Simulation summary

| crystal | system | functional | result |
|---|---|---|---|
| the product complex of the gas-phase ligand exchange MoOCl4 + AlI3 → MoOCl3I + AlClI2 | singlet | ωB97X-D3(BJ) | d(Al–Cl) for the bond formed by the reaction 2.19 Å; Mayer bond order of the Al–Cl bond formed in the reaction 0.81 |
| product complex of the vapor-phase ligand redistribution HfCl4 + Al(CH3)3 → Hf(CH3)Cl3 + Al(CH3)2Cl | total electron spin 0 | ωB97X-D3(BJ) | d(Al–Cl) for the bond formed by the reaction 2.29 Å; Mayer bond order of the Al–Cl bond formed in the reaction 0.61 |
| gaseous AlCl(OEt)⁺ | singlet, cation of: chloro(ethoxo)aluminium | ωB97X-D3(BJ) | Al–Cl interatomic distance 2.008 Å; Al–O interatomic distance 1.665 Å; angle between the Al–Cl and Al–O bonds 161 degrees |
| the product complex of the gas-phase ligand exchange SiH2Cl2 + Al(N(CH3)2)3 → SiH2ClN(CH3)2 + Al(N(CH3)2)2Cl | singlet | ωB97X-D3(BJ) | d(Al–Cl) for the bond formed by the reaction 2.13 Å; Mayer bond order of the Al–Cl bond formed in the reaction 1.16 |
| prereaction complex for the ligand exchange PtCl2(CO)2(g) + Al(CH3)3(g) → Pt(CH3)Cl(CO)2(g) + Al(CH3)2Cl(g) | total electron spin 0 | ωB97X-D3(BJ) | d(Al–Cl) for the bond formed by the reaction 2.50 Å; Mayer bond order of the Al–Cl bond formed in the reaction 0.37 |
| intermediate in the gas-phase exchange of ligands between AlCl3 and AlI3 to give AlCl2I and AlClI2 | S = 0, new bonds formed and old bonds not yet broken | ωB97X-D3(BJ) | d(Al–Cl) for the bond formed by the reaction 2.27 Å; Mayer bond order of the Al–Cl bond formed in the reaction 0.68 |
| gaseous AlCl(NCO) | name: chloro(isocyanato)aluminium | ωB97X-D3(BJ) | Al–Cl interatomic distance 2.098 Å; Al–N interatomic distance 1.774 Å; angle between the Al–Cl and Al–N bonds 117 degrees |
| gaseous AlCl(NEtMe)⁻ | singlet, anion of: chloro(ethylmethylamido)aluminium | ωB97X-D3(BJ) | Al–Cl interatomic distance 2.311 Å; Al–N interatomic distance 1.864 Å; angle between the Al–Cl and Al–N bonds 98 degrees |
| transition state for the gas-phase abstraction reaction AlCl3 + SiH3 → AlCl2 + SiH3Cl | reaction path with 2S+1 = 2 | ωB97X-D3(BJ) | breaking Al–Cl bond length 2.37 Å; MBO of the breaking Al–Cl bond 0.53; interatomic distance R(Si-Cl) of the incipient bond 2.19 Å; Mayer bond order (MBO) of the Si–Cl bond being formed 0.81 |
| an intermediate of the gas-phase ligand exchange Al(CH3)2Cl + BH3 → AlH(CH3)2 + BH2Cl | singlet, with both the old and the new bonds | ωB97X-D3(BJ) | length of the Al–Cl bond that is cleaved in the reaction 2.24 Å; Mayer bond order of the reaction's scissile Al–Cl bond 0.69; length of the B–H bond that is cleaved in the reaction 1.27 Å; Mayer bond order of the reaction's scissile B–H bond 0.60; d(Al–H) for the bond formed by the reaction 1.78 Å; Mayer bond order of the Al–H bond formed in the reaction 0.35 |
| transition state for the gas-phase ligand-exchange reaction BCl3 + Al(CH3)3 → BCl2CH3 + Al(CH3)2Cl | singlet PES | ωB97X-D3(BJ) | interatomic distance R(Al-Cl) of the incipient bond 2.49 Å; Mayer bond order (MBO) of the Al–Cl bond being formed 0.34 |
| product complex of the vapor-phase ligand redistribution MoCl5 + AlH(CH3)2 → MoHCl4 + Al(CH3)2Cl | doublet state | ωB97X-D3(BJ) | d(Al–Cl) for the bond formed by the reaction 2.26 Å; Mayer bond order of the Al–Cl bond formed in the reaction 0.66 |
| intermediate in the gas-phase exchange of ligands between RhCl(PF3)2 and AlI3 to give RhI(PF3)2 and AlClI2 | S = 0, new bonds formed and old bonds not yet broken | ωB97X-D3(BJ) | d(Al–Cl) for the bond formed by the reaction 2.20 Å; Mayer bond order of the Al–Cl bond formed in the reaction 0.78 |
| gaseous AlCl2(SMe) | name: dichloro(methanethiolato)aluminium | ωB97X-D3(BJ) | center-to-ligand Al-Cl separation 2.075 Å; Al–S interatomic distance 2.141 Å; angle between two Al–Cl bonds 120 degrees; angle between the Al–Cl and Al–S bonds 120 degrees |
| intermediate in the gas-phase exchange of ligands between BCl3 and AlI3 to give BCl2I and AlClI2 | S = 0, new bonds formed and old bonds not yet broken | ωB97X-D3(BJ) | d(Al–Cl) for the bond formed by the reaction 2.28 Å; Mayer bond order of the Al–Cl bond formed in the reaction 0.68 |
| transition state for the gas-phase ligand-exchange reaction SiCl(CH3)3 + Al(CH3)3 → Si(CH3)4 + Al(CH3)2Cl | singlet PES | ωB97X-D3(BJ) | interatomic distance R(Al-Cl) of the incipient bond 2.27 Å; Mayer bond order (MBO) of the Al–Cl bond being formed 0.63 |